tetragonal Na₂Sc₂Hg₃ (I4/mmm) was studied in r2SCAN+rVV10, where its Wulff-shape surface energy Σγ_hkl A_hkl/ΣA_hkl equals 0.53 J m-2, its area fraction of the dominant facet family in the Wulff shape equals 57 %, its Wulff shape flatness equals 3, its elongation of the Wulff shape equals 1 and its E_form (5 nm NP) equals -0.213 eV/atom.

Within r2SCAN+rVV10, Cu7Sn6Bi3 (R-3m) is found to have a Wulff-shape surface energy Σγ_hkl A_hkl/ΣA_hkl of 0.72 J m-2, an area fraction of the dominant facet family in the Wulff shape of 39 %, a Wulff shape flatness of 1.78, an elongation of the Wulff shape of 1, a Wulff shape sphericity Ψ of 0.89 and an E_form (5 nm NP) of 0.167 eV/atom.

D019 WIr₃ (face: (0 0 1)) was studied in r2SCAN+rVV10, where its Wulff-shape surface energy Σγ_hkl A_hkl/ΣA_hkl equals 3.59 J m-2, its area fraction of the dominant facet family in the Wulff shape equals 36 %, its Wulff shape flatness equals 1.05, its elongation of the Wulff shape equals 1, its Wulff shape sphericity Ψ equals 0.96 and its E_form (5 nm NP) equals 0.033 eV/atom.

tetragonal TiSiS (P4/nmm) was studied in r2SCAN, where its Wulff-shape surface energy Σγ_hkl A_hkl/ΣA_hkl equals 0.72 J m-2, its area fraction of the dominant facet family in the Wulff shape equals 59 %, its Wulff shape flatness equals 3.2, its elongation of the Wulff shape equals 1, its Wulff shape sphericity Ψ equals 0.74 and its E_form (5 nm NP) equals -0.958 eV/atom.

Y2Co9Si (Immm) was studied in r2SCAN, where its Wulff-shape surface energy Σγ_hkl A_hkl/ΣA_hkl equals 1.93 J m-2, its Wulff shape flatness equals 1.01, its elongation of the Wulff shape equals 1.15, its Wulff shape sphericity Ψ equals 0.96 and its E_form (5 nm NP) equals 0.026 eV/atom.

orthorhombic Sc₃Zr₄Ge₆Te (Pmmn) was studied in r2SCAN+rVV10, where its Wulff-shape surface energy Σγ_hkl A_hkl/ΣA_hkl equals 0.59 J m-2, its area fraction of the dominant facet family in the Wulff shape equals 68 %, its Wulff shape flatness equals 4.3, its elongation of the Wulff shape equals 1.04, its Wulff shape sphericity Ψ equals 0.64 and its E_form (5 nm NP) equals -0.827 eV/atom.

Within r2SCAN, monoclinic Ca₂MoTc₂O₁₂ (C2/c) is found to have a Wulff-shape surface energy Σγ_hkl A_hkl/ΣA_hkl of 0.29 J m-2, an area fraction of the dominant facet family in the Wulff shape of 55 %, a Wulff shape flatness of 1.2, an elongation of the Wulff shape of 1.54 and an E_form (5 nm NP) of -2.163 eV/atom.

tetragonal Nb₃Ni₁₁TlSb₂ (P4/mmm) was studied in r2SCAN, where its Wulff-shape surface energy Σγ_hkl A_hkl/ΣA_hkl equals 0.64 J m-2, its area fraction of the dominant facet family in the Wulff shape equals 75 %, its Wulff shape flatness equals 5.74, its elongation of the Wulff shape equals 1, its Wulff shape sphericity Ψ equals 0.58 and its E_form (5 nm NP) equals -0.088 eV/atom.

trigonal CsLi₁₇Nb₁₈O₃₆ (P3̄) was studied in r2SCAN, where its Wulff-shape surface energy Σγ_hkl A_hkl/ΣA_hkl equals 0.60 J m-2, its area fraction of the dominant facet family in the Wulff shape equals 77 %, its Wulff shape flatness equals 6.04, its elongation of the Wulff shape equals 1, its Wulff shape sphericity Ψ equals 0.55 and its E_form (5 nm NP) equals -2.484 eV/atom.

Within r2SCAN, tetragonal divanadium pentoxide (V₂O₅) (P4₂/mbc) (remark: with most of the surface rearranged) is found to have a Wulff-shape surface energy Σγ_hkl A_hkl/ΣA_hkl of 0.18 J m-2, an area fraction of the dominant facet family in the Wulff shape of 72 %, a Wulff shape flatness of 1, an elongation of the Wulff shape of 2.92, a Wulff shape sphericity Ψ of 0.77 and an E_form (5 nm NP) of -2.431 eV/atom.

Within r2SCAN, cubic Cs₂HfTa₃O₉F₃ (P2₁3) (remark: with most of the surface rearranged) is found to have a Wulff-shape surface energy Σγ_hkl A_hkl/ΣA_hkl of 0.70 J m-2, an area fraction of the dominant facet family in the Wulff shape of 96 %, a Wulff shape flatness of 1, an elongation of the Wulff shape of 1, a Wulff shape sphericity Ψ of 0.92 and an E_form (5 nm NP) of -3.194 eV/atom.

Within r2SCAN, tetragonal CaCu₂O₄ (P4₂/mmc) (remark: with most of the surface rearranged) is found to have a Wulff-shape surface energy Σγ_hkl A_hkl/ΣA_hkl of 0.69 J m-2, an area fraction of the dominant facet family in the Wulff shape of 38 %, a Wulff shape flatness of 1, an elongation of the Wulff shape of 1.44, a Wulff shape sphericity Ψ of 0.91 and an E_form (5 nm NP) of -1.291 eV/atom.